{"formula": "gaseous MoOCl(NH2)⁻", "case": "doublet, anion of: amidochlorooxomolybdenum", "xc": "ωB97X-D3(BJ)", "charge on the Mo atom from Hirshfeld population analysis (HPA) [e]": 0.21, "charge on the O atom from Hirshfeld population analysis (HPA) [e]": -0.47, "charge on the Cl atom from Hirshfeld population analysis (HPA) [e]": -0.41, "Hirshfeld charge on the NH2 ligand [e]": -0.32, "integrated spin density on the Mo atom (Hirshfeld partitioning)": 0.94, "integrated spin density on the O atom (Hirshfeld partitioning)": -0.03}
{"formula": "gaseous MoHF5⁺", "case": "doublet, rearranged, cation of: pentafluorohydridomolybdenum", "xc": "ωB97X-D3(BJ)", "charge on the Mo atom from Hirshfeld population analysis (HPA) [e]": 1.22, "charge on the H atom from Hirshfeld population analysis (HPA) [e]": 0.31, "lowest F Hirshfeld atomic charge [e]": -0.14, "most positive Hirshfeld charge on a single F atom [e]": -0.07, "integrated spin density on the Mo atom (Hirshfeld partitioning)": 0.79, "integrated spin density on the H atom (Hirshfeld partitioning)": 0.00}
{"formula": "gaseous Mo(CO)4(SMe2)⁻", "case": "doublet, anion of: tetracarbonyl(dimethyl sulfide)molybdenum", "xc": "ωB97X-D3(BJ)", "charge on the Mo atom from Hirshfeld population analysis (HPA) [e]": 0.07, "least positive net Hirshfeld charge on one coordinated CO [e]": -0.32, "most positive Hirshfeld charge on a single CO ligand [e]": -0.27, "Hirshfeld charge on the dimethyl sulfide ligand [e]": 0.10, "integrated spin density on the Mo atom (Hirshfeld partitioning)": 0.37, "lowest Hirshfeld spin population among the carbonyl ligands": -0.03}
{"formula": "gaseous Mo(CO)4(PH3)⁻", "case": "doublet, anion of: tetracarbonyl(phosphine)molybdenum", "xc": "ωB97X-D3(BJ)", "charge on the Mo atom from Hirshfeld population analysis (HPA) [e]": 0.05, "least positive net Hirshfeld charge on one coordinated CO [e]": -0.29, "most positive Hirshfeld charge on a single CO ligand [e]": -0.24, "Hirshfeld (stockholder) charge on the phosphane ligand [e]": 0.02, "integrated spin density on the Mo atom (Hirshfeld partitioning)": 0.36, "lowest Hirshfeld spin population among the carbonyl ligands": -0.04}
{"formula": "gaseous MoCl3(PMe3)⁺", "case": "triplet, cation of: trichloro(trimethylphosphine)molybdenum", "xc": "ωB97X-D3(BJ)", "charge on the Mo atom from Hirshfeld population analysis (HPA) [e]": 0.61, "Hirshfeld charge q(Cl) per atom [e]": -0.07, "Hirshfeld charge on the trimethylphosphine ligand [e]": 0.60, "integrated spin density on the Mo atom (Hirshfeld partitioning)": 1.57, "Hirshfeld atomic spin population of each Cl": 0.12, "PMe3 Hirshfeld spin population": 0.07}
{"formula": "gaseous MoOCl2⁻", "case": "doublet, anion of: dichlorooxomolybdenum", "xc": "ωB97X-D3(BJ)", "charge on the Mo atom from Hirshfeld population analysis (HPA) [e]": 0.22, "charge on the O atom from Hirshfeld population analysis (HPA) [e]": -0.42, "Hirshfeld charge q(Cl) per atom [e]": -0.40, "integrated spin density on the Mo atom (Hirshfeld partitioning)": 0.92, "integrated spin density on the O atom (Hirshfeld partitioning)": -0.03, "Hirshfeld atomic spin population of each Cl": 0.06}
{"formula": "gaseous MoCl4(OH)⁺", "case": "singlet, cation of: tetrachloro(hydroxo)molybdenum", "xc": "ωB97X-D3(BJ)", "charge on the Mo atom from Hirshfeld population analysis (HPA) [e]": 0.86, "lowest Cl Hirshfeld atomic charge [e]": -0.04, "most positive Hirshfeld charge on a single Cl atom [e]": 0.07, "Hirshfeld charge of the hydroxo ligand [e]": 0.04}
{"formula": "gaseous MoFCl", "case": "name: chlorofluoromolybdenum", "xc": "ωB97X-D3(BJ)", "charge on the Mo atom from Hirshfeld population analysis (HPA) [e]": 0.56, "charge on the F atom from Hirshfeld population analysis (HPA) [e]": -0.30, "charge on the Cl atom from Hirshfeld population analysis (HPA) [e]": -0.26, "integrated spin density on the Mo atom (Hirshfeld partitioning)": 3.77, "integrated spin density on the F atom (Hirshfeld partitioning)": 0.10, "integrated spin density on the Cl atom (Hirshfeld partitioning)": 0.13}
{"formula": "gaseous MoF3Cl", "case": "name: chlorotrifluoromolybdenum", "xc": "ωB97X-D3(BJ)", "charge on the Mo atom from Hirshfeld population analysis (HPA) [e]": 0.91, "Hirshfeld charge q(F) per atom [e]": -0.24, "charge on the Cl atom from Hirshfeld population analysis (HPA) [e]": -0.18, "integrated spin density on the Mo atom (Hirshfeld partitioning)": 1.58, "Hirshfeld atomic spin population of each F": 0.09, "integrated spin density on the Cl atom (Hirshfeld partitioning)": 0.14}
{"formula": "gaseous Mo(CO)4(OH2)⁻", "case": "doublet, anion of: aquatetracarbonylmolybdenum", "xc": "ωB97X-D3(BJ)", "charge on the Mo atom from Hirshfeld population analysis (HPA) [e]": 0.10, "least positive net Hirshfeld charge on one coordinated CO [e]": -0.34, "most positive Hirshfeld charge on a single CO ligand [e]": -0.28, "Hirshfeld charge on the aqua ligand [e]": 0.12, "integrated spin density on the Mo atom (Hirshfeld partitioning)": 0.38, "lowest Hirshfeld spin population among the carbonyl ligands": -0.01}
{"formula": "gaseous MoCpF⁺", "case": "quartet, cation of: (cyclopentadienyl)fluoromolybdenum", "xc": "ωB97X-D3(BJ)", "charge on the Mo atom from Hirshfeld population analysis (HPA) [e]": 0.88, "Hirshfeld charge of the cyclopentadienyl ligand [e]": 0.36, "charge on the F atom from Hirshfeld population analysis (HPA) [e]": -0.23, "integrated spin density on the Mo atom (Hirshfeld partitioning)": 2.73, "Hirshfeld spin population ρ_s(Cp)": 0.21, "integrated spin density on the F atom (Hirshfeld partitioning)": 0.05}
{"formula": "gaseous Mo(CO)6⁻", "case": "doublet, anion of: hexacarbonylmolybdenum", "xc": "ωB97X-D3(BJ)", "charge on the Mo atom from Hirshfeld population analysis (HPA) [e]": 0.16, "least positive net Hirshfeld charge on one coordinated CO [e]": -0.31, "most positive Hirshfeld charge on a single CO ligand [e]": -0.16, "integrated spin density on the Mo atom (Hirshfeld partitioning)": 0.10, "lowest Hirshfeld spin population among the carbonyl ligands": 0.01, "maximum Hirshfeld spin population on a single CO ligand": 0.54}